crystal	space group	system	method	result
CsMg2NaSb2	No. 99	Sn(Sb) (site 2 of 2), 1 out of 8	HSE06	calculated gap between filled and empty levels 0.000 eV; largest spin moment on one atom 0.269 μB
ordered In0.5Al0.5P	No. 115	Pb(In), 25% Pb-doped	LDA	calculated gap between filled and empty levels 0.000 eV
In4Ga2As3Sb3	P3m1	Pb substituting for In (site 4 of 4), 1 in 12	HSE06	calculated gap between filled and empty levels 0.000 eV
N4Si2Sn	No. 9	O(N) (site 2 of 4), 1 out of 16	PBE0	calculated gap between filled and empty levels 1.647 eV; net spin moment of the cell 1 μB; largest spin moment on one atom 0.316 μB
Pb5SSe2Te2	No. 12	V(Te) (q = 0), calculated in a cell of 30 atoms	GW (G₀W₀@r²SCAN)	calculated gap between filled and empty levels 0.437 eV
In3Ga5P5As3	Pmm2	neutral P vacancy (site 1 of 5), 32-atom cell	PBEsol	calculated gap between filled and empty levels 0.000 eV
BeH2O2	P212121	P substituting for O (site 2 of 2), 1 in 16	PBEsol	calculated gap between filled and empty levels 0.712 eV
ClH2LiO	No. 51	Se(Cl), 1 out of 8	DSH	calculated gap between filled and empty levels 4.058 eV; net spin moment of the cell 1 μB; largest spin moment on one atom 0.486 μB